Calculated properties

In7GaS8 in Cm
functional: rev-vdW-DF2
avg. distance from Ga to its 4 NNs: 2.461 Å
avg. distance from In to its 4 NNs: 2.599 Å

Ga6P5As in C2
functional: HSE06
avg. distance from Ga to its 4 NNs: 2.382 Å

InAl2GaP3Sb in Pm
functional: r²SCAN
avg. distance from Ga to its 4 NNs: 2.478 Å
avg. distance from Al to its 4 NNs: 2.459 Å

Y2Co2Ga in C2/c
functional: r²SCAN
avg. distance from Ga to its 4 NNs: 2.553 Å

Hg2AlGa3Se4 in Cm
functional: GGA-PBEsol
avg. distance from Ga to its 4 NNs: 2.461 Å
avg. distance from Al to its 4 NNs: 2.445 Å

BeGaSiN3 in Cc
functional: r²SCAN
avg. distance from Ga to its 4 NNs: 1.932 Å

InGa2P2Sb in Cm
functional: r²SCAN
avg. distance from Ga to its 4 NNs: 2.461 Å
avg. distance from In to its 4 NNs: 2.660 Å

Al2Ga2TeSeS2 in Cm
functional: r²SCAN+D3(BJ)
avg. distance from Ga to its 4 NNs: 2.476 Å
avg. distance from Al to its 4 NNs: 2.436 Å

HgAlGaSe2 in C2/m
functional: GGA-PBEsol
avg. distance from Ga to its 4 NNs: 2.486 Å
avg. distance from Al to its 4 NNs: 2.439 Å

Mg2AlGaS5 in C2/m
functional: r²SCAN+D3(BJ)
avg. distance from Ga to its 4 NNs: 2.304 Å
avg. distance from Al to its 4 NNs: 2.277 Å

Sr2Mg2GaSn in P21/m
functional: r²SCAN
avg. distance from Ga to its 4 NNs: 2.881 Å

Al5Ga3P2Sb6 in Pm
functional: r²SCAN
avg. distance from Ga to its 4 NNs: 2.587 Å
avg. distance from Al to its 4 NNs: 2.608 Å

In2AlGaSe4 in P1
functional: GGA-PBEsol
avg. distance from Ga to its 4 NNs: 2.432 Å

In3GaAl4N6P2 in Cm
functional: r²SCAN
avg. distance from Ga to its 4 NNs: 2.124 Å
avg. distance from In to its 4 NNs: 2.245 Å

Al3GaS4Se2 in Cm
functional: r²SCAN
avg. distance from Ga to its 4 NNs: 2.333 Å
avg. distance from Al to its 4 NNs: 2.305 Å

AlGa4Sb3Se3 in Pmm2
functional: r²SCAN
avg. distance from Ga to its 4 NNs: 2.551 Å